Simulation summary

- an O vacancy with added F near the interface of amorphous Al2O3 on bixbyite In2O3(001), 5.2 Å into the amorphous Al2O3 from interface 1: HSE (remark: one site in one model; the defect moves or rebonds away from this site; includes a wider rearrangement of the stack; not checked against measurements) binding energy (positive if bound) relative to interstitial F 5.2 Å into the amorphous Al2O3 (Fermi level at the CBM of bixbyite In2O3) 3.69 eV